At the r2SCAN+rVV10 level, RhNbI7 (C2/m) shows a volume of 33.5 Å³/atom.
According to r2SCAN, double perovskite Sr2GdNbO6 has an energy of formation of -3.34 eV/atom.